Simulation summary

DFT (PBEsol) predicts that the neutral v(Mg) defect (5-fold site) in Mg2CuTeO6 in P1 (30-atom simulation cell, with respect to the elemental phases) (remark: doubtful) has an E_f of 7.6 eV. SG4 gives the Li(Zn) defect (4-fold site) in Ba2MgZn3Si4 in P-4m2 (substitution level 1/12) a density of electronic states g(E) within roughly 0.4 eV on either side of the Fermi level of 0.282 states/eV per atom. DFT (PBEsol) predicts that the Zn(In) defect in SrInP in P3m1 (substitution level 1/9) (remark: doubtful) has a ΔE_sub of 0.4 eV. rVV10 predicts that a nanosheet of Li2ReBr6 in P-31m (layer count 1) (remark: not the ground state) has a formation enthalpy of -1.1 eV atom⁻¹. DFT-LDA gives TiMnO4 in Cccm a largest local magnetic moment (spin contribution) of 2.824 μ_B. DFT (r2SCAN) gives the (100) face of CsCdAs in P4/nmm (d_slab = 9.2 Å) an ionization energy of 2.9 eV. PET-OMat-S (machine-learned potential) gives the (100) face of Hf4NbC5 in I4/m (d_slab = 10.8 Å) a γ_surf of 2.3 J m⁻². PBEsol+D3(BJ) predicts that AsS2 in P-3m1 has a density of electronic states g(E) within roughly 0.4 eV on either side of the Fermi level of 0.412 states/eV per atom.